zirconium silicon sulfide (ZrSiS) in P4/nmm, (001)-plane biaxial strain: +2.4% by MACE-MPA-0+D3(BJ) (machine-learned potential) -> lowest optical-branch frequency at the BZ center (negative for an imaginary mode) 138.5 1/cm
In2PAs in P-4m2, uniaxial strain ε = +2% along [001] by DFT-LDA -> lowest optical-branch frequency at the BZ center (negative for an imaginary mode) 57.14 1/cm